DFT results

SrNiF5 (#14); r²SCAN+U; average spin moment m_s per Ni site including the moments it induces: 1 μB
CuInSnSe4 (#74); r²SCAN+rVV10; energy offset between the first and second valence bands: 0.02 eV
GdI2 (#160); r²SCAN+rVV10; saturation magnetisation μ_0M_s: 0.85 T [experiment: GdI2 (P63/mmc): saturation moment per atom 2.44 μB (bulk)]
La6RuGe2 (#189); DFT (r2SCAN); imaginary dielectric function ε_2 (interband only) at 0.5 eV: 79; imaginary dielectric function ε_2 (interband only) at 0.75 eV: 55; imaginary dielectric function ε_2 (interband only) at 1 eV: 39; imaginary dielectric function ε_2 (interband only) at 1.25 eV: 25; imaginary dielectric function ε_2 (interband only) at 1.5 eV: 19; imaginary dielectric function ε_2 (interband only) at 2 eV: 22
chalcopyrite LiInTe2; r²SCAN+rVV10; rigidity modulus: 11.6 GPa; Young's modulus of elasticity: 30.5 GPa; Poisson's ratio: 0.32; ρ_calc: 4.79 g/cm³; B: 27.6 GPa; A_U: 0.96 [experiment: density 4.87 g/cm³ (tetragonal)]
BaFe2P2 (#139); DFT (r2SCAN); 5p orbital population per Ba atom (occupied states): 6.0; occupied Ba 5p band centre relative to E_F: -13.93 eV; 3d orbital population per Fe atom (occupied states): 6.8; occupied Fe 3d band centre relative to E_F: -2.78 eV; 3p orbital population per P atom (occupied states): 4.3; occupied P 3p band centre relative to E_F: -3.66 eV
KEu2Si4O10F (P21/c); DFT (r2SCAN); conduction-band density-of-states effective mass: 0.47 m_e; effective density of states at the conduction band edge at 300 K: 8.1e+18 per cm³; gap to the next-higher conduction band in the same spin channel: 0.54 eV; absolute energy difference between the majority- and minority-spin conduction band edges: 0.10 eV; effective hole mass for density of states calculations: 29 m_e; valence band effective density of states N_v at 300 K: 3.9e+21 per cm³
VFePd4 (#123); DFT (r2SCAN); 3d orbital population per V atom (occupied states): 3.7; occupied V 3d band centre relative to E_F: -1.83 eV; 3d orbital population per Fe atom (occupied states): 6.4; occupied Fe 3d band centre relative to E_F: -3.49 eV; 4d orbital population per Pd atom (occupied states): 9.3; occupied Pd 4d band centre relative to E_F: -3.15 eV
Hf3CuAu2Al3 (#189); DFT (r2SCAN); Hf 5d partial density of states at the Fermi level per eV per Hf atom: 0.64; Cu 3d partial density of states at the Fermi level per eV per Cu atom: 0.078; Au 5d partial density of states at the Fermi level per eV per Au atom: 0.11; Al 3p partial density of states at the Fermi level per eV per Al atom: 0.15
AcScGa2O6 (#148); DFT (r2SCAN); effective mass of electrons in the (001) plane: 0.40 m_e; m_e* along c: 0.43 m_e
CaRhAs (P-62m); DFT (r2SCAN); 4d orbital population per Rh atom (occupied states): 8.5; occupied Rh 4d band centre relative to E_F: -2.18 eV; 4s orbital population per As atom (occupied states): 1.7; occupied As 4s band centre relative to E_F: -11.01 eV; 4p orbital population per As atom (occupied states): 4.2; occupied As 4p band centre relative to E_F: -2.98 eV
CsTlIn2Br8 (I-4); r²SCAN+rVV10 shifted to the HSE06 gap; n_o(589 nm): 1.92; real part of the refractive index for E ∥ c at 589 nm: 1.91
C2H18CoN2O12S2 (#2); r²SCAN+U+rVV10 shifted to the HSE06 gap; real part of the refractive index at 589 nm with the electric field 21° off the b axis: 1.56; n (λ = 589 nm, E at 44° to a): 1.57; RI at 589 nm (30° from the c axis): 1.58
Zr4NiAg (#124); DFT (r2SCAN); unscreened Drude plasma energy: 2.55 eV; minimum principal-axis bare plasma energy ħω_p,min: 2.29 eV; lowest bulk plasmon energy: 15.62 eV; Q_LSP (−ε′/ε″) at 633 nm: 0.56; opaque-surface solar absorptance α_sol: 35 %; daylight transmission at 10 nm thickness: 27 %
Y2CuZn3 (#25); DFT (r2SCAN); λ at the reflectance dip: 400 nm; reflectivity at the bottom of the spectral dip: 27 %
YCu2AgP2 (#164); DFT (r2SCAN); real part of the dielectric function at 633 nm: 6.4; imaginary part of the relative permittivity at 633 nm: 20